Calculations on CuGaTeS (space group Cc) with DFT-r2SCAN yield an atomic volume of 22.6 Å³ per atom.
Calculations on Cr8O21 (space group P1) with DFT-r2SCAN yield a heat of formation of -1.82 eV atom⁻¹. In the lab, Cr8O21 (P-1) shows a formation enthalpy of -4677.7 kJ/mol (298 K).